DFT results

We ran r2SCAN+U+rVV10 on I6 Mn2 Ni1 (space group C2/m) and found that its magnitude of the Mn quadrupole coupling constant is 2.02 MHz and its highest-frequency Mn NQR line is 0.604 MHz.
When Mg1 Nb2 O15 Pb5 Ti2 (space group Cm) is calculated with DFT-r2SCAN, the average QTAIM charge of Pb is 1.43 e, the average QTAIM charge of Mg is 1.77 e, the average QTAIM charge of Ti is 2.31 e, the average QTAIM charge of Nb is 2.81 e and the average QTAIM charge of O is -1.28 e.
When huntite-type YGa3(BO3)4 is calculated with DFT-r2SCAN, the shear modulus is 69.9 GPa, the Young's modulus is 188 GPa, the ν is 0.34, the D_calc is 4.62 g/cm³, the B is 188 GPa and the universal anisotropic index is 0.93.
We ran r2SCAN+rVV10 on Cd1 I4 S8 Sb6 (space group P-1) and found that its electron m* at 7° relative to [011] is 0.24 m₀, its electron m* at 17° relative to [1−10] is 0.31 m₀ and its electron m* at 14° relative to [11−1] is 0.58 m₀.
We ran DFT-r2SCAN on FePd5Te (space group P4/mmm) and found that its calculated VBM–CBM gap is 0.00 eV.
When Pd1 Sb1 Se4 (space group C2/m) is calculated with r2SCAN+rVV10, the N(E_F) including spin-orbit coupling is 0.64 per eV per atom.
When Ca2 O4 V1 (space group P21/c) is calculated with DFT-HSE06, the calculated VBM–CBM gap is 2.81 eV.
We ran DFT-r2SCAN on Cu1 Ir3 Y4 (space group P4/mmm) and found that its saturation magnetisation μ_0M_s is 0.027 T and its spin polarization P at the Fermi energy is -6 %.
We ran DFT-r2SCAN on Al7 Ca3 Zn4 (space group C2/m) and found that its λ_dip (reflectance) is 620 nm and its reflectivity at the dip is 61 %.
When Mn3 Mo1 N1 (space group Pm-3m) is calculated with DFT-r2SCAN, the max. atomic-sphere spin moment m_s is 2.75 Bohr magnetons.
When C4H5NO3 (space group P212121) is calculated with r2SCAN+SOC, the valence-band spin-splitting energy is 0.00 meV and the conduction-band spin splitting is 0.00 meV.
When S4 Sc2 Sn1 (space group Cmcm) is calculated with DFT-r2SCAN, the minimum Sc–S interatomic distance is 2.54 Å and the minimum Sn–S interatomic distance is 2.67 Å.
When B2 Ta1 W1 (space group Amm2) is calculated with DFT-r2SCAN, the average volume per atom is 10.8 A^3/atom.
We ran DFT-r2SCAN on Hf3TiZn2 (space group P4mm) and found that its minimum Ti–Zn interatomic distance is 2.74 Å and its minimum Hf–Zn interatomic distance is 2.88 Å.
When F10 Hf2 Sr1 (space group C2/c) is calculated with r2SCAN shifted to the HSE06 gap, the real part of the refractive index at 589 nm with the electric field 4° off the a axis is 1.49, the refractive index (589 nm, nearly ⊥ ab plane) is 1.50 and the real part of the refractive index for E ∥ b at 589 nm is 1.51.
We ran DFT-r2SCAN on the 119Sn Mössbauer spectrum of Ag1 O5 Sn1 V1 (space group C2/c) and found that its isomer shift (IS) at the Sn site relative to CaSnO3 or SnO2 is 0.05 mm/s, its Mössbauer quadrupole splitting of tin is 1.45 mm/s, its electric field gradient V_zz at Sn is -17.5 ×10²¹ V/m² and its EFG asymmetry (Sn) is 0.13.
We ran DFT-r2SCAN on Ba2 Ga7 Rh1 (space group P-4m2) and found that its volume-normalised absorption cross-section of a small spherical particle in water over 400–700 nm is 16 μm²/μm³ and its volume-normalised absorption cross-section of a small spherical particle in water over 700–1350 nm is 4.7 μm²/μm³.
We ran DFT-r2SCAN on ScCoIrB2 (space group I-4m2) and found that its first-neighbor distance r(B–B) is 2.01 Å, its minimum Co–B interatomic distance is 2.14 Å, its minimum Ir–B interatomic distance is 2.14 Å and its minimum Sc–B interatomic distance is 2.75 Å.
We ran r2SCAN+rVV10 on In2 Ra1 Te4 (space group I422) and found that its VB1–VB2 splitting is 0.00 eV.
When Br1 N1 Nd2 O1 (space group P3m1) is calculated with DFT-r2SCAN, the electric field gradient V_zz at O is -0.65 ×10²¹ V/m², the EFG asymmetry (O) is 0.00, the magnitude of the O quadrupole coupling constant is 0.402 MHz, the highest-frequency O NQR line is 0.121 MHz, the electric field gradient V_zz at N is -0.90 ×10²¹ V/m² and the EFG asymmetry (N) is 0.00.
We ran DFT-r2SCAN on Mg3 Ni8 Sn1 (space group R3m) and found that its imaginary dielectric function ε_2 (interband only) at 3 eV is 8.3 and its imaginary dielectric function ε_2 (interband only) at 5 eV is 7.2.
We ran r2SCAN+rVV10 shifted to the HSE06 gap on Br2 Cl12 Sr7 (space group P-6) and found that its long-wavelength index of refraction is 1.79, its optical permittivity ε_opt is 3.20, its n at 589 nm is 1.82, its Δn(λ → ∞) is 0.008, its Δn(589 nm) is 0.008 and its Abbe coefficient is 42.
We ran DFT-r2SCAN on Y1 Zn13 (space group Fm-3c) (remark: metallic, and in good metals electrons carry most of the heat) and found that its ratio of bulk modulus to shear modulus is 2.24, its longitudinal sound velocity is 4.59 km/s, its transverse wave speed c_T is 2.43 km/s, its average sound velocity is 2.71 km/s, its T_D is 325 K and its κ_min is 0.85 W/m-K.
When PdAgAu2Sn6 (space group P21/c) is calculated with DFT-r2SCAN, the per-atom electron population of the occupied Pd(4d) states is 9.3, the normalized first moment of the occupied Pd 4d projected density of states about E_F is -3.60 eV, the per-atom electron population of the occupied Ag(4d) states is 9.8, the normalized first moment of the occupied Ag 4d projected density of states about E_F is -5.39 eV, the per-atom electron population of the occupied Au(5d) states is 9.6 and the normalized first moment of the occupied Au 5d projected density of states about E_F is -5.02 eV.
We ran DFT-r2SCAN on Au1 Cu4 Ge3 La2 (space group P-4m2) and found that its per-atom electron population of the occupied Au(5d) states is 9.7, its normalized first moment of the occupied Au 5d projected density of states about E_F is -5.09 eV, its per-atom electron population of the occupied Ge(4s) states is 1.5, its normalized first moment of the occupied Ge 4s projected density of states about E_F is -8.73 eV, its per-atom electron population of the occupied Ge(4p) states is 3.2 and its normalized first moment of the occupied Ge 4p projected density of states about E_F is -2.84 eV.
When Ni3 S8 (space group R-3) is calculated with DFT-r2SCAN, the Fermi-level DOS projected onto Ni 3d orbitals (per eV per Ni atom) is 0.31 and the Fermi-level DOS projected onto S 3p orbitals (per eV per S atom) is 0.31.
When Cu1 S8 Ti4 (space group F-43m) is calculated with DFT-r2SCAN, the shear modulus is 36.4 GPa, the Young's modulus is 94.0 GPa, the ν is 0.29, the D_calc is 3.48 g/cm³, the B is 74.9 GPa and the universal anisotropic index is 0.24.
We ran DFT-r2SCAN on LaAu3Si (space group I4mm) and found that its average volume per atom is 21.0 A^3/atom.
We ran DFT-r2SCAN on Al5 As3 Se3 (space group Pmm2) and found that its electron effective mass is 0.39 m₀.
When Ag3 Sn1 (space group Pm-3m) is calculated with DFT-r2SCAN, the volume-normalised absorption cross-section of a small spherical particle in water over 400–700 nm is 20 μm²/μm³ and the volume-normalised absorption cross-section of a small spherical particle in water over 700–1350 nm is 2.2 μm²/μm³.
When LaHTe (space group P-6m2) is calculated with r2SCAN shifted to the HSE06 gap, the long-wavelength index of refraction is 2.81, the optical permittivity ε_opt is 7.91, the n at 589 nm is 3.09, the Δn(λ → ∞) is 0.128, the Δn(589 nm) is 0.147 and the E_onset (direct absorption, α = 1/μm) is 2.90 eV.
When Mo2Pd3Pt4 (space group C2/m) is calculated with DFT-r2SCAN, the N(E_F) including spin-orbit coupling is 0.57 per eV per atom.